DFT results

We ran HISS on MnNiGa in P6_3/mmc and found that its density of states within about 0.2 eV of the Fermi level is 0.241 states/eV per atom, its spin polarisation near the Fermi level is -15.79 % and its largest spin moment on one atom is 4.128 μB.
We ran PBEsol+D3(BJ) on HgCu5 in P4/mmm and found that its density of states within about 0.2 eV of the Fermi level is 0.301 states/eV per atom.
When TaTi2O6 in P312 is calculated with TPSS, the density of states within about 0.2 eV of the Fermi level is 0.496 states/eV per atom, the spin polarisation near the Fermi level is 79.41 % and the largest spin moment on one atom is 0.492 μB.
We ran DFT-HSE06 on Y4InTe2S in I4/mmm and found that its density of states within about 0.2 eV of the Fermi level is 0.196 states/eV per atom.
We ran MGGAC on CrSi in P2_1/c (-3% uniaxial strain parallel to [100]) and found that its density of states within about 0.2 eV of the Fermi level is 0.524 states/eV per atom.
We ran DFT-HSE06 on Sn4Co2PdNi in Amm2 and found that its density of states within about 0.2 eV of the Fermi level is 0.394 states/eV per atom.
We ran DFT-PBEsol on Tl2TiFCl4 in P4/mmm and found that its density of states within about 0.2 eV of the Fermi level is 0.580 states/eV per atom, its spin polarisation near the Fermi level is 100 % and its largest spin moment on one atom is 0.864 μB.
We ran rev-vdW-DF2 on Ti5Ru3 in P4/mmm and found that its density of states within about 0.2 eV of the Fermi level is 0.708 states/eV per atom.
When SrCo2SiGe in I4mm is calculated with TM, the density of states within about 0.2 eV of the Fermi level is 0.406 states/eV per atom.
When Ta4RuFe3 in P4/mmm is calculated with DFT-r2SCAN, the density of states within about 0.2 eV of the Fermi level is 0.586 states/eV per atom, the spin polarisation near the Fermi level is 52.83 %, the shear modulus (Hill average) is 80.50 GPa, the Young's modulus (Hill average) is 215.9 GPa, the elastic constant C11 is 332.5 GPa and the elastic constant C12 is 172.4 GPa.
When VTi2Si2C5 in P3m1 ((11-20) in-plane biaxial strain of +3%, no out-of-plane cell relaxation) is calculated with AM05, the density of states within about 0.2 eV of the Fermi level is 0.531 states/eV per atom, the spin polarisation near the Fermi level is 26.26 % and the largest spin moment on one atom is 0.365 μB.
We ran rMS-RPBEl on In3AlN3Sb in P3m1 and found that its density of states within about 0.2 eV of the Fermi level is 0.189 states/eV per atom.